Simulation summary

ordered Cd0.25Zn0.75S (Pm) (-1.6% biaxial strain in the (100) plane) was studied in Stillinger-Weber (force field), where its energy relative to the unstrained cell equals 4.814 meV/atom and its mean in-plane stress, positive in tension equals -2.310 GPa.
Within GGA-PBE, Nb2Pd3S8 (Pbam) (-0.75% biaxial strain in the (001) plane) is found to have an energy relative to the unstrained cell of 0.336 meV/atom and a mean in-plane stress, positive in tension of -0.369 GPa.
Within GGA-PBEsol, Bi2Sb (C2/m) (-1% uniaxial strain along [001]) is found to have an energy relative to the unstrained cell of 0.402 meV/atom and a uniaxial stress, positive in tension of -0.366 GPa.
HgS2Se2Zn3 (Cm) (+0.75% uniaxial strain along [100]) was studied in Stillinger-Weber (force field), where its energy relative to the unstrained cell equals 0.321 meV/atom and its uniaxial stress, positive in tension equals 0.615 GPa.